Computed values

[PBEsol] diffusion of the interstitial F along the Σ5 (310)[001] symmetric tilt grain boundary in CsCl-type IrAl (remark: not checked against measurements): segregation energy relative to the same defect in bulk IrAl (negative = favourable) = -3.66 eV
[r²SCAN+rVV10] a single Pd adatom at an A step (with a square microfacet) of Rh(111) (remark: this method missed its lab check on metal adatoms; the slab's magnetism may be an artefact): step-foot adsorption energy, E_ads = E(slab+atom) − E(slab) − E(atom) = -4.627 eV
[HSE06 on r²SCAN geometries] amorphous oxide with a metal composition of In:Ga:Zn = 5:1:3, O atom (bonded to 3 In and 1 Zn; 3.81 Å from the defect) at two interstitial H from a split H2 (charge 0; as one H on metal and a hydroxyl; the metals nearest to either H are Zn at 1.7 Å, Zn at 2.0 Å, In at 2.5 Å, In at 2.6 Å and In at 2.6 Å) (remark: such values missed their lab check; a learned potential made the glass): ¹⁷O C_Q = -2.51 MHz
[PBEsol ΔSCF on r²SCAN+rVV10 geometries] hydroxyl-terminated α-Al₂O₃(0001) at a bridging OH coverage of 15.3 nm⁻², Ni atom (in C3NiO3; bonded to 3 C, and to O of the surface) of the adsorbed product of the step Ni(CO)4 → Ni(CO)3* + CO, 0.73 nm⁻² coverage (remark: its lab check passed, but had no case like this; its calibration, in a metal, may not carry over; the product may have lower forms; less sure for a transition metal in a compound): Ni 2p3/2 binding energy (referenced to the vacuum level of the adsorbate-free surface, calibrated to one measured line) = 859.22 eV
[r²SCAN+rVV10] hydroxylated (101) face of α-cristobalite (SiO₂) bearing 4.9 Q³ silanols per nm², etch step (*O)SnF3 + HF(g) → *OH + SnF4(g) (HF breaking the last Sn-O back bond; once the site has reacted with 2 HF; Sn in place of the reacting Si atom; the site also has a dative bond to *OH), cell area 1.63 nm² (remark: not checked against measurements): energy of adsorption before reaction (negative = favourable) = -0.70 eV, ΔE_rxn with reactants and products at infinite separation = 1.14 eV, E(separated products) − E(separated reactants) at the best site found = 1.04 eV, energy of reaction from infinitely separated reactants to surface-bound products prior to desorption = -0.14 eV, E_des of the gaseous product = 1.28 eV
[LAK with a full core hole on r²SCAN geometries] a-InGaZnO₄ (cooling rate 270 K/ps), O atom (of a hydroxyl; neighbours Ga at 1.85 Å (which has 4 O), Ga at 1.99 Å (5 O); H at 0.982 Å; 0.98 Å from the defect) at interstitial H (charge +1; as a hydroxyl; nearest metals Ga at 2.3 Å, Zn at 2.5 Å, Zn at 2.6 Å, Ga at 2.6 Å and Zn at 2.8 Å), broadening = 1 eV, energy calibrated to expt. ZnO peak (remark: such values missed their lab check; a learned potential made the glass; includes a lasting rearrangement of the glass): onset energy of the oxygen K-edge NEXAFS spectrum at the 0.25 Mb level = 533.86 eV, E_centroid (O K-edge XAS, 528–548 eV) = 539.99 eV, 1st peak energy in O K-XANES (of 3 peaks) = 536.2 eV, O K-edge photoabsorption peak location (no. 2 of 3) = 539.8 eV, photon energy at the 3rd of 3 O K-edge absorption maxima = 546.0 eV
[DD-r²SCAN] β-Ga2O3 (C2/m), Ca on Ga's site next to a vacancy of Ga, on the Ga site with 4 O neighbours at a mean 1.84 Å and the Ga site with 4 O neighbours at a mean 1.84 Å, net spin 3 μB at charge +3 and 4 μB at charge +2 (remark: it has rearranged away from the named sites; the same atoms are lower as another defect; the spin is unsure; one charge is never the lowest (negative U)): transition level ε(+3/+2) measured from the VBM = 0.93 eV, transition level ε(+3/+2) measured down from the CBM = 4.61 eV
[HSE06] O vacancy with added H near the interface of monoclinic HfO₂(001) on amorphous SiO₂, m-HfO₂ side of interface 1, defect-interface separation 5.9 Å (remark: one site in one model; the passivant doesn't stay bonded at the defect; its depth differs with its charge; this method missed its lab check): isotropic HFCC (177Hf) of the atom with the largest spin population, charge state +2 = 158.3 MHz
[HSE06 on r²SCAN+rVV10 geometries] wz-AlN with a cation-site Fe concentration of 4.17%, σ = 0, Al₄₆Fe₂N₄₈ SQS (one configuration), homogeneous P reversal, wurtzite → h-BN-like → inverted wurtzite (remark: not checked against measurements): activation barrier for ferroelectric switching = 219.3 meV per formula unit
[r2SCAN] monoclinic HfO₂, lanthanum dopant on a hafnium site paired with an aluminum dopant on a hafnium site (LaHf–AlHf), charge state -2 (remark: such values missed their lab check): initial-state ΔEB(O 1s) w.r.t. perfect crystal (one atom at r = 3.2 Å from defect center, higher-valued of 2 site types at this r) = -0.45 eV, initial-state chemical shift of the oxygen 1s binding energy for one atom 3.3 Å from the centre of the defect, referenced to the perfect lattice = -0.69 eV, O 1s binding energy shift from the defect-free crystal in the initial-state approximation, for one atom 3.4 Å from the defect centre (lower value of 2 site types at this distance) = -1.26 eV, initial-state ΔEB(O 1s) w.r.t. perfect crystal (one atom at r = 3.4 Å from defect center, higher-valued of 2 site types at this r) = -0.60 eV, initial-state chemical shift of the oxygen 1s binding energy for one atom 3.8 Å from the centre of the defect, referenced to the perfect lattice = -0.37 eV, initial-state chemical shift of the oxygen 1s binding energy for one atom 4.0 Å from the centre of the defect, referenced to the perfect lattice = -0.58 eV
[r²SCAN with HSE06 band edges] InAlP2 (P-4m2), interstitial Pt (remark: a lower state may be missing): zero-phonon line for electron capture in charge state +1 = 1.72 eV, relaxation energy E_rel (electron capture, initial charge +1) = 0.36 eV, ⟨ħω⟩ (e⁻ capture, initial q = +1) = 24 meV, Huang–Rhys factor (lower bound) for electron capture in the +1 charge state = 14.9, classical NMP barrier (e⁻ capture, initial charge state +1) = 1.27 eV, 300 K emission peak width (FWHM) for capture of a CBM electron by the +1 charge state = 0.33 eV
[r2SCAN] Os (P63/mmc), Be on Os's site: Bader charge on Be = 1.57 e, Be magnetic moment = 0 μ_B, V_rel = -2.8 Å3, nearest Be–Os separation = 2.67 Å
[PBE0-D3(BJ)//ωB97X-D3(BJ)] gas-phase dissociative ionization e⁻ + SePh2 → SePh + Ph⁺ + 2 e⁻ (remark: not checked against measurements): thermodynamic threshold energy at 0 K = 11.25 eV
[HSE06] ZrSiO4 (I41/amd), interstitial Ta (remark: a lower state may be missing; spin-orbit coupling matters here, and is left out; less sure for a partly filled d or f shell; a charge may not be stable; the host's gap may be too narrow; this method missed its lab check): transition level ε(+4/+3) measured from the VBM = 2.92 eV, transition level ε(+4/+3) measured down from the CBM = 3.54 eV
[B3LYP-D4/C-PCM] third intermediate in the aqueous cleavage of the Si-N bond of SiF₃-NHSi(CH₃)₃ (a cluster model of SiCN) by F⁻, 3 further explicit waters, etchant at 1 mol/L, associative path; at this point: adduct: Si-N bond distance (bond to the leaving group) = 1.971 Å, internuclear separation R(Si–O) of the new bond = 1.748 Å, angle between the newly formed bond and the leaving-group bond = 90 deg
[PBEsol ΔSCF on r²SCAN+rVV10 geometries] bare W(110) surface, O atom (bonded to 3 W of the surface) of reacted SOCl2 (split into S (on W), O (on W) and 2 × Cl (on W)), 0.88 nm⁻² coverage (remark: its lab check passed, but had no case like this; other products may be lower): O 1s core-level binding energy (CLBE, Fermi-level reference, aligned to one measured peak) = 530.78 eV
[rev-vdW-DF2 on r²SCAN+rVV10 geometries] one H2 molecule on free-standing graphene with a divacancy whose 4 rim atoms each carry one H (remark: r2SCAN+rVV10 missed its lab check on the few such cases measured; one such state, which may not be the lowest): ΔE for dissociative chemisorption from the free gas = 0.256 eV
[r²SCAN with half a core hole] a-Ga-Zn-O (cation ratio Ga:Zn = 2:1), O atom (neighbours Ga at 1.83 Å (which has 4 O), Ga at 1.91 Å (4 O), Zn at 1.93 Å (4 O)), quenched sample no. 2, free of defects, convolved with a 1 eV broadening function, energies calibrated on the observed peak of ZnO (remark: not checked against measurements; a learned potential made the glass): O K-edge σ_abs at peak 1 of 2 = 1.50 Mb, O K-edge XAS peak cross-section (peak 2 of 2) = 0.88 Mb
[r2SCAN] Al₃Ru₂ (#139), structure type Os₂Al₃, shear plane (001), shear direction [010], other σij = 0: relative volume change at 1.4% shear strain = 0.0 %, relative volume change at 3.5% shear strain = 0.1 %, relative volume change at 7% shear strain = 0.4 %, relative volume change at 10.5% shear strain = 0.9 %, relative volume change at 14% shear strain = 1.6 %, relative volume change at 17.5% shear strain = 2.5 %
[r2SCAN] a-In-Zn-O (cation ratio In:Zn = 2:1), O atom (bonded to 2 In and 2 Zn; 2.85 Å from the defect) at an O vacancy holding one H (charge +1; as H on metal; the missing O was bonded to 1 In and 2 Zn; nearest metals Zn at 1.9 Å, In at 1.9 Å, Zn at 2.4 Å, In at 3.4 Å and In at 3.5 Å) (remark: not checked against measurements; a learned potential made the glass; without the cell's charged background, about 0.2 eV higher per unit of positive charge; with the core hole its sign may differ): ΔEB(O 1s, initial state) with respect to the pristine-film O average = 0.11 eV, ΔEB(O 1s, initial state) with respect to the same site in the defect-free cell = 0.16 eV
[harmonic transition-state theory on optB88-vdW//rev-vdW-DF2] reaction HCOOH* → HCO* + OH* on Ru(0001) precovered with 1.3 hfac per nm², 1.59 nm² cell, hfac: hexafluoroacetylacetonate (remark: the same calculation in rev-vdW-DF2 missed its lab check on clean surfaces' barriers; an adsorbed state may be short-lived): log10 of the rate constant of the forward reaction in s⁻¹ at 200 °C = 8.1, log10 of the rate constant of the forward reaction in s⁻¹ at 300 °C = 8.9, log10 of the rate constant of the forward reaction in s⁻¹ at 400 °C = 9.4
[a mean-field microkinetic model on rev-vdW-DF2 (worse than guessing on published processes)] thermal ALD of NiAl on Al-terminated NiAl(100) from Ni(tmeda)Cl2, then AlCl3, then H2, doses: 10 Pa for 2 s then 100 Pa for 10 s then 100 Pa for 10 s, with 5 s purges, tmeda: tetramethylethylenediamine (remark: this model missed its lab check; growth from the precursor alone may be false; the precursor already loosens a ligand as it lands; the model has no sink for the precursor's carbon, so any that stays limits growth; no growth of NiAl; that may be false, as this functional puts deposition too far uphill): net per-cycle Al growth at 100 °C = 0.00 atoms/nm², net per-cycle Ni growth at 100 °C = 0.0054 atoms/nm²
[PBEsol ΔSCF on r²SCAN+rVV10 geometries] bare Cu(100), surface Cu atom (bonded to H and 8 Cu; level with the adsorbate-free surface's top heavy atom; one of 6 alike) beside the adsorbed product of the step H2 → H* + H* (H2 dissociates at a bond to H), coverage 0.99 per nm² (remark: the product may have lower forms): Cu 2p3/2 core-level binding energy (CLBE, Fermi-level reference, aligned to one measured peak) = 932.60 eV, EB(Cu 2p3/2) − EB(substrate Cu 2p3/2) = -0.21 eV
[r²SCAN+rVV10] hydrogenated amorphous carbon (a-C:H, 36 at.% H, C₉₆H₅₄ cell), reaction C=C + HCl → C(Cl)-CH of one molecule with one C=C bond, at one 1.32 Å bond picked as typical, with the attacked C bonded to 3 C, and the double bond's other C to 3 C at angles of 116° and 126° to the bond, in the product (remark: the glass is a bond-switching model): attacked-C Bader charge = 0.08 e, AIM charge on the double bond's other C = 0.00 e, atoms-in-molecules (AIM) net charge of the molecule's chlorine = -0.29 e, Bader charge of the transferred hydrogen = 0.06 e
[rev-vdW-DF2] bond-breaking step N₂H₄* → NH₂NH* + hydrogen adatom on molybdenum (321) with a preadsorbed CH₂CHCH₂ density of 2.7 nm⁻², supercell area of 1.11 nm²: r(N···H) of the scissile bond in the transition structure = 1.30 Å, imaginary frequency of the transition state (magnitude, rigid slab) = 1120 cm^-1, transition-state net Bader charge of the adsorbate = -0.36 e, zero-point vibrational energy correction to the forward reaction barrier = -0.18 eV
[r²SCAN + T-matrix] wurtzite BeO (#186), chlorine dopant on an oxygen site (ClO), charge state +1 (remark: not checked against measurements; the defect's scattering is probably a little low; a charged defect's resonance can depend on the cell's size): first (lowest) phonon-scattering resonance frequency, from phase shifts, whether sharp or broad = 8.0 THz
[r²SCAN-D4/SMD//B3LYP-D4 with no outer waters] aqueous conversion of [Hg(C10H12N2O8)(H2O)]²⁻ (distorted capped trigonal prismatic, singlet, ligand bound by 2 amine N and 4 carboxyl O) to [Hg(C10H12N2O8)]²⁻ (octahedral, singlet, ligand bound by 2 amine N and 4 carboxyl O), balanced by liquid water; ligand, in any protonation state: ethylenediaminetetraacetate (remark: not checked against measurements): change in standard Gibbs free energy at 25 °C = 3.4 kJ/mol
[B3LYP-D4/C-PCM] the third transition state in the aqueous cleavage of the Si-Ge bond of SiH2(GeH3)-GeH3 (a cluster model of SiGe) by HF2⁻, 4 further explicit waters, etchant at 1 mol/L, associative path; at this point: Si-F forms and 2 H transfers: Si-Ge bond distance (bond to the leaving group) = 4.654 Å, imaginary-mode frequency νi (magnitude) = 162 cm^-1, length of the forming Si–F bond = 2.300 Å, angle between the incoming and leaving groups at the reaction center = 92 deg
[PBEsol ΔSCF on r²SCAN geometries] zinc-blende GaP (F-43m), O on P's site next to O on P's site, charge -2, atom: Ga with 2 O at 1.97 to 1.99 Å and 2 P at 2.40 to 2.43 Å, 2.0 Å from the defect (remark: such values missed their lab check, which had only other elements; one k-point can split like atoms by about 0.3 eV; it probably gave Ga-O's shift in GaAs the wrong sign): Ga 2p BE shift vs. pristine crystal = -0.40 eV
[rev-vdW-DF2] reaction Pt(CH₂CHCH₂)₂* + O* → Pt(CH₂CHCH₂)(CH₂CCH₂)* + OH* on the Pt(111) surface (remark: this method missed its lab check): activation energy relative to the separately adsorbed reactants = 1.27 eV
[PBEsol ΔSCF on r²SCAN+rVV10 geometries] fluorinated wurtzite ZnO(10-10), with 11.9 F per nm², C atom (bonded to 3 H and Si; one of 3 alike) of intact adsorbed SiMe3Cl, coverage 0.75 per nm² (remark: not checked against measurements; the surface is metastable, as it has a lower form; at best metastable, as a reacted form is lower; a bond of the surface opens): C 1s CLS (ref.: C bonded to 3 H and 1 Si in gas-phase TMSCl) = 0.43 eV
[ωB97M-V/SMD//B3LYP-D4] first intermediate in the aqueous cleavage of the Ge-O bond of Ge(OH)3-OSiH3 (a cluster model of SiGe's oxide) by H3PO4, 6 further explicit waters, etchant at 1 mol/L, associative path; at this point: adduct: Ge(central)–O(leaving) Wiberg index = 0.61, central Ge atomic charge (IAO) = 1.73 e, intrinsic atomic orbital (IAO) charge of the departing oxygen = -1.01 e